monoclinic Ca₆Mg₅Al (C2/m), neutral vacancy on the Ca sublattice (next to 1 Al, 6 Ca and 7 Mg), 24-atom cell, from the pure elements / rev-vdW-DF2 (remark: doubtful: it includes the strain energy of another functional's geometry) / E_form 1.23 eV
tetragonal Sr₂Cu₄GaSn₃ (P-4m2), neutral interstitial Xe, 30-atom cell, from the pure elements / r2SCAN / E_form 5.16 eV
orthorhombic ordered Sn₀.₂₅Ge₀.₆₂₅Si₀.₁₂₅ (Pmm2), neutral Si-on-Ge antisite (site 3 of 5), 32-atom cell, from the pure elements / PBEsol / E_form 0.10 eV
triclinic ordered In₀.₁₂₅Ga₀.₈₇₅As₀.₂₅Sb₀.₇₅ (P1), neutral vacancy on the Sb sublattice (site 2 of 6), 32-atom cell, from the pure elements / HSE06 (remark: doubtful: it includes the strain energy of another functional's geometry) / E_form 3.46 eV
Pb3S2Te (P-1), neutral Pb vacancy (next to 5 S and 1 Te), 24-atom cell, from the pure elements / PBEsol / E_form 2.22 eV
monoclinic Sc₆ZnSe₅ (C2/m), neutral vacancy on the Sc sublattice (site 2 of 2), 36-atom cell, from the pure elements / vdW-DF2 (remark: doubtful: it includes the strain energy of another functional's geometry) / E_form 0.74 eV
In5Ga2As7 (I-4m2), neutral Ga-on-In antisite (site 1 of 3), 28-atom cell, from the pure elements / r2SCAN / E_form -0.07 eV
trigonal Y₂Pd₆P₃ (P31m), neutral Y-on-Pd antisite (3-fold site), 33-atom cell, from the pure elements / HSE06 (remark: doubtful: it includes the strain energy of another functional's geometry) / E_form -0.05 eV
V2Pd (Fd-3m), neutral N interstitial, 24-atom cell, Pd-rich / LDA (remark: doubtful: it includes the strain energy of another functional's geometry) / E_form -1.17 eV
orthorhombic ordered PtGe₀.₅Sn₀.₅ (Pmmn), neutral vacancy on the Pt sublattice, 32-atom cell, from the pure elements / r²SCAN-L (remark: doubtful: it includes the strain energy of another functional's geometry) / E_form 1.00 eV
tetragonal BaIn₂Te₄ (I422), neutral Te-on-In antisite, 28-atom cell, from the pure elements / r²SCAN+D3(BJ)-ATM / E_form 2.78 eV
hexagonal HfTa₂Nb₃N₆ (P-6m2), neutral interstitial C, 48-atom cell, from the pure elements / GAM (remark: doubtful: it includes the strain energy of another functional's geometry) / E_form 5.32 eV
Ti2Pd2Ni2InAl (P-4m2), neutral Ni-on-In antisite, 32-atom cell, from the pure elements / optB88-vdW (remark: doubtful: it includes the strain energy of another functional's geometry) / E_form 0.31 eV
monoclinic Li₃Tl₂Br₅ (C2/m), neutral vacancy on the Br sublattice (site 1 of 3), 30-atom cell, from the pure elements / PBEsol / E_form 3.58 eV
monoclinic Sr₃In₈Sn₃ (C2/m), neutral vacancy on the Sn sublattice (10-fold site), 28-atom cell, from the pure elements / r2SCAN (remark: doubtful: it includes the strain energy of another functional's geometry) / E_form -0.22 eV
trigonal ZrTi₂Sn₂S₁₀ (P3m1), neutral interstitial O, 45-atom cell, from the pure elements / vdW-DF (remark: doubtful: it includes the strain energy of another functional's geometry) / E_form -0.88 eV
rhombohedral TlCrC₂O₆ (R-3), neutral vacancy on the O sublattice, 30-atom cell, from the pure elements / vdW-DF-C09 (remark: doubtful: it includes the strain energy of another functional's geometry) / E_form 4.44 eV
Hf₂TaSe₆, neutral Hf-on-Ta antisite in a sheet, 36-atom cell, from the pure elements / r²SCAN+SOC (remark: doubtful: it includes the strain energy of another functional's geometry) / E_form -2.10 eV
SnGeTe2 (Fdd2), neutral Ge vacancy, 32-atom cell, from the pure elements / r2SCAN / E_form 0.31 eV
monoclinic ordered In₀.₂₅Ga₀.₇₅As₀.₇₅Sb₀.₂₅ (Pm), neutral Sb-on-As antisite (next to 3 Ga and 1 In), 32-atom cell, from the pure elements / PBEsol / E_form 0.30 eV
half-Heusler ZrIrAs, neutral As-on-Zr antisite, 48-atom cell, from the pure elements / LAK (remark: doubtful: it includes the strain energy of another functional's geometry) / E_form 2.93 eV
La2Pt3Zn4In (P-4m2), neutral Pt-on-Zn antisite (site 2 of 3), 30-atom cell, from the pure elements / r²SCAN+D3(BJ)-ATM (remark: doubtful: it includes the strain energy of another functional's geometry) / E_form -0.13 eV
rhombohedral AuBi₂Sb (R-3m), neutral vacancy on the Bi sublattice, 28-atom cell, from the pure elements / r2SCAN / E_form 1.41 eV
monoclinic Zr₃Nb₄N₇ (Cm), neutral vacancy on the Nb sublattice (site 1 of 4), 42-atom cell, from the pure elements / r2SCAN / E_form 0.95 eV